Task: estimate the r2SCAN+rVV10 result for an AbA CaC AbA CaC AbA BcB-stacked 6-layer MoS2 (stacking notation starts at the bottom, capitals mark anions).
Answer: spacing between the facing atomic planes of layers 1 and 2 (from the bottom) 3.104 Å, spacing between the facing atomic planes of layers 2 and 3 (from the bottom) 3.094 Å, spacing between the facing atomic planes of layers 3 and 4 (from the bottom) 3.093 Å, spacing between the facing atomic planes of layers 4 and 5 (from the bottom) 3.095 Å and spacing between the facing atomic planes of layers 5 and 6 (from the bottom) 3.104 Å

Q: What does rev-vdW-DF2 give for a 4-layer stack of GaSe in AbbA CaaC AccA CbbC stacking (stacking notation starts at the bottom, capitals mark anions) (remark: not checked against measurements; sensitive to the choice of valence shells)?
A: The spacing between the facing atomic planes of layers 1 and 2 (from the bottom) is 3.206 Å, the spacing between the facing atomic planes of layers 2 and 3 (from the bottom) is 3.243 Å and the spacing between the facing atomic planes of layers 3 and 4 (from the bottom) is 3.206 Å.